When CoFe2Ge (P4/mmm) (-1% biaxial strain in the (100) plane) is calculated with optB88-vdW, the N(E) within ~0.2 eV of E_F is 0.975 states/eV per atom, the average v_F is 1.797 10⁵ m/s, the spin polarization P close to the Fermi level is -72.22 % and the maximum atom-resolved spin moment is 2.317 μB. When Fe3W (Pm-3m) is calculated with DFT-r2SCAN, the N(E) within ~0.2 eV of E_F is 0.555 states/eV per atom, the average v_F is 3.515 10⁵ m/s, the spin polarization P close to the Fermi level is -78.94 % and the maximum atom-resolved spin moment is 1.685 μB. When Hf2Ru6B (Fm-3m) (on the lattice of Nb2Ru6B) is calculated with SCAN+rVV10, the N(E) within ~0.2 eV of E_F is 1.050 states/eV per atom. We ran HSE03 on Au4V (I4/mmm) (-3% biaxial strain in the (001) plane) and found that its N(E) within ~0.2 eV of E_F is 0.477 states/eV per atom and its average in-plane stress (tensile positive) is -4.289 GPa. We ran DFT-PBEsol on CuRu4Nb3 (I4/mmm) (-3.6% biaxial strain in the (001) plane) (remark: doubtful) and found that its N(E) within ~0.2 eV of E_F is 0.421 states/eV per atom. When LaOs2Si2 (I4/mmm) is calculated with PBEsol+SOC, the N(E) within ~0.2 eV of E_F is 0.508 states/eV per atom. When ordered Mo0.25W0.75 (P4/mmm) is calculated with HISS, the N(E) within ~0.2 eV of E_F is 0.329 states/eV per atom and the average v_F is 5.861 10⁵ m/s. We ran HISS on PdNb (Pmma) (on the lattice of VPd) and found that its N(E) within ~0.2 eV of E_F is 0.544 states/eV per atom and its average v_F is 5.613 10⁵ m/s. We ran DFT (LDA) on Cr3Si-type HgTi3 and found that its N(E) within ~0.2 eV of E_F is 0.898 states/eV per atom. When MoAs2 (C2/m) (at 5 GPa) is calculated with DFT (LDA), the N(E) within ~0.2 eV of E_F is 0.346 states/eV per atom. When YCuSi (P-6m2) is calculated with AM05, the N(E) within ~0.2 eV of E_F is 0.540 states/eV per atom and the average v_F is 5.146 10⁵ m/s. When Bi2SnHg (I-42d) is calculated with BEEF-vdW, the N(E) within ~0.2 eV of E_F is 0.178 states/eV per atom.